DFT results

Cl at the coincidence interface of Ru(0001) with N-terminated WC-type TaN(0001), most stable site, one solute atom per 1.01 nm², matched at 16:13 surface cells, rotated by 13.9°, TaN strained by 2.2% and 2.2%
functional: DFT-r2SCAN
remark: an idealized interface, with no sites tried inside the TaN
shortest Cl-Ru distance from the solute: 2.29 Å
shortest Cl-N distance from the solute: 2.73 Å
Bader charge of the chlorine solute: -0.45 e
Voronoi polyhedral volume of the Cl solute atom: 13.6 Å3